[r2SCAN+rVV10] amorphous HfO2 surface with F at an areal density of 6.7 atoms/nm², surface Hf atom (bonded to 3 O and 3 F, and to F of the adsorbate; 2.7 Å below the adsorbate-free surface's top heavy atom) beside intact adsorbed HF, at a coverage of 0.84/nm² (remark: one small patch, and a learned potential made the glass; the surface is metastable, as it has a lower form; at best metastable, as a reacted form is lower; a bond of the surface opens): smallest bonded Hf–O distance = 1.97 Å, Hf-O bond length (max) = 2.05 Å, smallest bonded Hf–F distance = 2.19 Å, Hf-F bond length (max) = 2.21 Å, bond length between surface Hf and adsorbate F = 2.18 Å